- Sn$_{3}$Te(110) surface (space group P4/mmm), 9.2 Å slab: v2-sregTM calculated VBM–CBM gap 0.00 eV
- Ba4SnF10 (space group I4/m): GGA-PBEsol calculated VBM–CBM gap 4.65 eV
- Cu$_{2}$Ge$_{3}$Sr$_{3}$(010) surface (space group Cmcm), 11.4 Å slab: HSE12s calculated VBM–CBM gap 0.00 eV
- Au$_{3}$Cu(11-20) surface (space group R-3m), 4.3 Å slab: HSE calculated VBM–CBM gap 0.00 eV; vs experimental value: bulk Au3Cu (ordered L1_2, Pm-3m): band gap = 0 eV (metallic, no gap)
- LiNaNb$_{2}$Se$_{4}$(10-10) surface (space group P-3m1), 15.1 Å slab: GGA-PBEsol calculated VBM–CBM gap 0.00 eV
- marcasite iron disulfide(100) surface (space group Pnnm), 11.0 Å slab: rSCAN calculated VBM–CBM gap 0.00 eV
- La2Pt2PAsO2 (space group P4mm): HSE calculated VBM–CBM gap 0.00 eV
- MoN$_{2}$Zn(11-20) surface (space group P6$_{3}$mc), 4.3 Å slab: HSEsol calculated VBM–CBM gap 0.68 eV